Task: estimate the r2SCAN result for HfNbRu2 [#123].
Answer: ρλ product along the least favorable axis 12.1 ×10⁻¹⁶ Ω m² and degree of spin polarization of the current 7 %

Q: What does r2SCAN give for copper magnesium tin selenide (Cu2MgSnSe4) [#31]?
A: The occupied Se 4p band center relative to the valence band maximum is -3.58 eV.

Task: estimate the r2SCAN result for AsCa5Ni2 [#140].
Answer: per-atom electron population of the occupied Ni(3d) states 9.1, band center ε_3d − E_F of occupied Ni states -1.49 eV, per-atom electron population of the occupied As(4s) states 1.8, band center ε_4s − E_F of occupied As states -10.72 eV, per-atom electron population of the occupied As(4p) states 4.9 and band center ε_4p − E_F of occupied As states -2.73 eV

Task: estimate the r2SCAN result for RhSn8Y4 [#25].
Answer: interband ε_2 at 3 eV 15 and interband ε_2 at 5 eV 7.9